DFT results

compound	system	functional	remark	maximum zone-center phonon frequency (no LO-TO splitting) [1/cm]
L12 VRh3	uniaxial [001] strain of -1.2%	HSE06	without LO-TO splitting	254